crystal  symmetry  case  functional  remark  result
RhY2SbO7  Imma  holes  r2SCAN+SOC  -  thermopower S with 1e+18 carriers/cm³ at 900 K 698 μV K⁻¹; thermopower S with 1e+19 carriers/cm³ at 900 K 506 μV K⁻¹; thermopower S with 1e+20 carriers/cm³ at 900 K 309 μV K⁻¹; thermopower S with 1e+21 carriers/cm³ at 900 K 122 μV K⁻¹
Zn2BaSi2O7  Cmcm  electrons as charge carriers  r2SCAN+SOC  -  thermopower S with 1e+18 carriers/cm³ at 900 K -527 μV K⁻¹; thermopower S with 1e+19 carriers/cm³ at 900 K -330 μV K⁻¹; thermopower S with 1e+20 carriers/cm³ at 900 K -150 μV K⁻¹
InNbO4  C2/m  holes  r2SCAN+SOC  -  thermopower S with 1e+18 carriers/cm³ at 900 K 825 μV K⁻¹; thermopower S with 1e+19 carriers/cm³ at 900 K 627 μV K⁻¹; thermopower S with 1e+20 carriers/cm³ at 900 K 429 μV K⁻¹; thermopower S with 1e+21 carriers/cm³ at 900 K 236 μV K⁻¹
Sn2Bi2Te5  P-3m1  holes  HSE06+SOC  -  thermopower S with 1e+18 carriers/cm³ at 900 K 92 μV K⁻¹; thermopower S with 1e+19 carriers/cm³ at 900 K 100 μV K⁻¹; thermopower S with 1e+20 carriers/cm³ at 900 K 152 μV K⁻¹; thermopower S with 1e+21 carriers/cm³ at 900 K 93 μV K⁻¹
LaSb5O12  R-3m  holes  r2SCAN+SOC  -  thermopower S with 1e+18 carriers/cm³ at 900 K 813 μV K⁻¹; thermopower S with 1e+19 carriers/cm³ at 900 K 614 μV K⁻¹; thermopower S with 1e+20 carriers/cm³ at 900 K 416 μV K⁻¹; thermopower S with 1e+21 carriers/cm³ at 900 K 218 μV K⁻¹
Be2RbF5  C2  electrons as charge carriers  r2SCAN+SOC  -  thermopower S with 1e+18 carriers/cm³ at 900 K -568 μV K⁻¹; thermopower S with 1e+19 carriers/cm³ at 900 K -370 μV K⁻¹; thermopower S with 1e+20 carriers/cm³ at 900 K -183 μV K⁻¹
rock-salt thulium monophosphide  -  holes  r2SCAN+SOC  The undoped crystal's own electrons and holes change the coefficient by 10 μV/K or more up to 10²¹ per cm³ at 300 K, up to 10²¹ at 600 K and up to 10²¹ at 900 K, and the second set's often at heavier doping and lower temperature too. Those values, of which some even have their sign reversed, hang on the overlap, and on giving electrons and holes the same relaxation time. r2SCAN can close a real gap. In the DFT code and without spin-orbit coupling, HSE06 gives these bands no gap  thermopower S with 1e+18 carriers/cm³ at 900 K -13 μV K⁻¹; thermopower S with 1e+19 carriers/cm³ at 900 K -13 μV K⁻¹; thermopower S with 1e+20 carriers/cm³ at 900 K -10 μV K⁻¹; thermopower S with 1e+21 carriers/cm³ at 900 K 24 μV K⁻¹
AgAuTe4  P2/c  holes  HSE06+SOC  -  thermopower S with 1e+18 carriers/cm³ at 900 K -16 μV K⁻¹; thermopower S with 1e+19 carriers/cm³ at 900 K 16 μV K⁻¹; thermopower S with 1e+20 carriers/cm³ at 900 K 176 μV K⁻¹; thermopower S with 1e+21 carriers/cm³ at 900 K 107 μV K⁻¹
calcium pyrovanadate  C2/m  electrons as charge carriers  r2SCAN+SOC  -  thermopower S with 1e+18 carriers/cm³ at 900 K -837 μV K⁻¹; thermopower S with 1e+19 carriers/cm³ at 900 K -639 μV K⁻¹; thermopower S with 1e+20 carriers/cm³ at 900 K -440 μV K⁻¹; thermopower S with 1e+21 carriers/cm³ at 900 K -242 μV K⁻¹
RbSb2  C2/m  electrons as charge carriers  r2SCAN+SOC  The undoped crystal's own electrons and holes change the coefficient by 10 μV/K or more up to 10¹⁸ per cm³ at 600 K and up to 10¹⁹ at 900 K, and the second set's often at heavier doping and lower temperature too. Those values hang on the gap, and on giving electrons and holes the same relaxation time. r2SCAN usually makes a gap too narrow. HSE06 gives these bands a gap of 0.83 eV  thermopower S with 1e+18 carriers/cm³ at 900 K -209 μV K⁻¹; thermopower S with 1e+19 carriers/cm³ at 900 K -440 μV K⁻¹; thermopower S with 1e+20 carriers/cm³ at 900 K -300 μV K⁻¹; thermopower S with 1e+21 carriers/cm³ at 900 K -134 μV K⁻¹
barium thiocyanate  C2/c  holes  HSE06+SOC  The holes are so heavy that they may hop rather than move in bands, which the calculation assumes  thermopower S with 1e+18 carriers/cm³ at 900 K 854 μV K⁻¹; thermopower S with 1e+19 carriers/cm³ at 900 K 656 μV K⁻¹; thermopower S with 1e+20 carriers/cm³ at 900 K 457 μV K⁻¹; thermopower S with 1e+21 carriers/cm³ at 900 K 261 μV K⁻¹
Ba3Si6O12N2  P-3  electrons as charge carriers  HSE06+SOC  -  thermopower S with 1e+18 carriers/cm³ at 900 K -545 μV K⁻¹; thermopower S with 1e+19 carriers/cm³ at 900 K -348 μV K⁻¹; thermopower S with 1e+20 carriers/cm³ at 900 K -164 μV K⁻¹
BaSbO2Cl  Cmcm  holes  HSE06+SOC  -  thermopower S with 1e+18 carriers/cm³ at 900 K 768 μV K⁻¹; thermopower S with 1e+19 carriers/cm³ at 900 K 570 μV K⁻¹; thermopower S with 1e+20 carriers/cm³ at 900 K 372 μV K⁻¹; thermopower S with 1e+21 carriers/cm³ at 900 K 174 μV K⁻¹
alpha-Mg2V2O7  P21/c  holes  r2SCAN+SOC  The holes are so heavy that they may hop rather than move in bands, which the calculation assumes  thermopower S with 1e+18 carriers/cm³ at 900 K 817 μV K⁻¹; thermopower S with 1e+19 carriers/cm³ at 900 K 619 μV K⁻¹; thermopower S with 1e+20 carriers/cm³ at 900 K 420 μV K⁻¹; thermopower S with 1e+21 carriers/cm³ at 900 K 223 μV K⁻¹
AuK5As2  P63/mmc  electrons as charge carriers  r2SCAN+SOC  The undoped crystal's own electrons and holes change the coefficient by 10 μV/K or more up to 10¹⁸ per cm³ at 900 K, and the second set's often at heavier doping and lower temperature too. Those values hang on the gap, and on giving electrons and holes the same relaxation time. r2SCAN usually makes a gap too narrow. HSE06 gives these bands a gap of 1.00 eV  thermopower S with 1e+18 carriers/cm³ at 900 K -379 μV K⁻¹; thermopower S with 1e+19 carriers/cm³ at 900 K -291 μV K⁻¹; thermopower S with 1e+20 carriers/cm³ at 900 K -130 μV K⁻¹
Ta2Mg3O8  C2/c  holes  r2SCAN+SOC  -  thermopower S with 1e+18 carriers/cm³ at 900 K 843 μV K⁻¹; thermopower S with 1e+19 carriers/cm³ at 900 K 645 μV K⁻¹; thermopower S with 1e+20 carriers/cm³ at 900 K 446 μV K⁻¹; thermopower S with 1e+21 carriers/cm³ at 900 K 248 μV K⁻¹
ZrOsSi  Pnma  electrons  HSE06+SOC  -  thermopower S with 1e+18 carriers/cm³ at 900 K -17 μV K⁻¹; thermopower S with 1e+19 carriers/cm³ at 900 K -22 μV K⁻¹; thermopower S with 1e+20 carriers/cm³ at 900 K -77 μV K⁻¹; thermopower S with 1e+21 carriers/cm³ at 900 K -169 μV K⁻¹
CuBiO3  Pnma  electrons as charge carriers  HSE06+SOC  -  thermopower S with 1e+18 carriers/cm³ at 900 K -779 μV K⁻¹; thermopower S with 1e+19 carriers/cm³ at 900 K -584 μV K⁻¹; thermopower S with 1e+20 carriers/cm³ at 900 K -386 μV K⁻¹; thermopower S with 1e+21 carriers/cm³ at 900 K -191 μV K⁻¹
Nb7LaO12  P21/c  electrons as charge carriers  r2SCAN+SOC  The undoped crystal's own electrons and holes change the coefficient by 10 μV/K or more up to 10¹⁹ per cm³ at 600 K and up to 10²⁰ at 900 K, and the second set's often at heavier doping and lower temperature too. Those values hang on the gap, and on giving electrons and holes the same relaxation time. r2SCAN usually makes a gap too narrow. In the DFT code and without spin-orbit coupling, HSE06 gives these bands a gap of 1.21 eV  thermopower S with 1e+18 carriers/cm³ at 900 K -4 μV K⁻¹; thermopower S with 1e+19 carriers/cm³ at 900 K -110 μV K⁻¹; thermopower S with 1e+20 carriers/cm³ at 900 K -288 μV K⁻¹; thermopower S with 1e+21 carriers/cm³ at 900 K -113 μV K⁻¹
AlInS3  Cmc21  holes  HSE06+SOC  -  thermopower S with 1e+18 carriers/cm³ at 900 K 809 μV K⁻¹; thermopower S with 1e+19 carriers/cm³ at 900 K 611 μV K⁻¹; thermopower S with 1e+20 carriers/cm³ at 900 K 413 μV K⁻¹; thermopower S with 1e+21 carriers/cm³ at 900 K 223 μV K⁻¹
NbBi3O7  C2221  electrons as charge carriers  HSE06+SOC  -  thermopower S with 1e+18 carriers/cm³ at 900 K -714 μV K⁻¹; thermopower S with 1e+19 carriers/cm³ at 900 K -516 μV K⁻¹; thermopower S with 1e+20 carriers/cm³ at 900 K -322 μV K⁻¹; thermopower S with 1e+21 carriers/cm³ at 900 K -149 μV K⁻¹
Ag3TiF7  R3m  electrons  HSE06+SOC  -  thermopower S with 1e+18 carriers/cm³ at 900 K -592 μV K⁻¹; thermopower S with 1e+19 carriers/cm³ at 900 K -394 μV K⁻¹; thermopower S with 1e+20 carriers/cm³ at 900 K -205 μV K⁻¹; thermopower S with 1e+21 carriers/cm³ at 900 K -62 μV K⁻¹
MoAl2Sr3O9  P-3m1  electrons as charge carriers  r2SCAN+SOC  -  thermopower S with 1e+18 carriers/cm³ at 900 K -821 μV K⁻¹; thermopower S with 1e+19 carriers/cm³ at 900 K -624 μV K⁻¹; thermopower S with 1e+20 carriers/cm³ at 900 K -426 μV K⁻¹; thermopower S with 1e+21 carriers/cm³ at 900 K -228 μV K⁻¹
LaInGeS4  P21  electrons  r2SCAN+SOC  -  thermopower S with 1e+18 carriers/cm³ at 900 K -687 μV K⁻¹; thermopower S with 1e+19 carriers/cm³ at 900 K -489 μV K⁻¹; thermopower S with 1e+20 carriers/cm³ at 900 K -291 μV K⁻¹; thermopower S with 1e+21 carriers/cm³ at 900 K -98 μV K⁻¹
Sc2Se2S  C2/m  electrons as charge carriers  HSE06+SOC  -  thermopower S with 1e+18 carriers/cm³ at 900 K -651 μV K⁻¹; thermopower S with 1e+19 carriers/cm³ at 900 K -454 μV K⁻¹; thermopower S with 1e+20 carriers/cm³ at 900 K -259 μV K⁻¹; thermopower S with 1e+21 carriers/cm³ at 900 K -95 μV K⁻¹
HoKS2  R-3m  holes  r2SCAN+SOC  -  thermopower S with 1e+18 carriers/cm³ at 900 K 706 μV K⁻¹; thermopower S with 1e+19 carriers/cm³ at 900 K 509 μV K⁻¹; thermopower S with 1e+20 carriers/cm³ at 900 K 316 μV K⁻¹; thermopower S with 1e+21 carriers/cm³ at 900 K 153 μV K⁻¹
MoZnMg2O6  R3  electrons as charge carriers  HSE06+SOC  -  thermopower S with 1e+18 carriers/cm³ at 900 K -837 μV K⁻¹; thermopower S with 1e+19 carriers/cm³ at 900 K -639 μV K⁻¹; thermopower S with 1e+20 carriers/cm³ at 900 K -440 μV K⁻¹; thermopower S with 1e+21 carriers/cm³ at 900 K -240 μV K⁻¹
AuP  Imma  holes  HSE06+SOC  -  thermopower S with 1e+18 carriers/cm³ at 900 K 732 μV K⁻¹; thermopower S with 1e+19 carriers/cm³ at 900 K 560 μV K⁻¹; thermopower S with 1e+20 carriers/cm³ at 900 K 362 μV K⁻¹; thermopower S with 1e+21 carriers/cm³ at 900 K 166 μV K⁻¹
ZnHfN2  I-42d  holes  HSE06+SOC  -  thermopower S with 1e+18 carriers/cm³ at 900 K 840 μV K⁻¹; thermopower S with 1e+19 carriers/cm³ at 900 K 641 μV K⁻¹; thermopower S with 1e+20 carriers/cm³ at 900 K 443 μV K⁻¹; thermopower S with 1e+21 carriers/cm³ at 900 K 246 μV K⁻¹
Al2ZnSe3S  P1  holes  r2SCAN+SOC  -  thermopower S with 1e+18 carriers/cm³ at 900 K 795 μV K⁻¹; thermopower S with 1e+19 carriers/cm³ at 900 K 596 μV K⁻¹; thermopower S with 1e+20 carriers/cm³ at 900 K 398 μV K⁻¹; thermopower S with 1e+21 carriers/cm³ at 900 K 204 μV K⁻¹
K3SiTe3  C2/m  electrons as charge carriers  r2SCAN+SOC  -  thermopower S with 1e+18 carriers/cm³ at 900 K -644 μV K⁻¹; thermopower S with 1e+19 carriers/cm³ at 900 K -446 μV K⁻¹; thermopower S with 1e+20 carriers/cm³ at 900 K -252 μV K⁻¹; thermopower S with 1e+21 carriers/cm³ at 900 K -80 μV K⁻¹
InAg2F5  Cmcm  electrons as charge carriers  r2SCAN+SOC  -  thermopower S with 1e+18 carriers/cm³ at 900 K -555 μV K⁻¹; thermopower S with 1e+19 carriers/cm³ at 900 K -358 μV K⁻¹; thermopower S with 1e+20 carriers/cm³ at 900 K -173 μV K⁻¹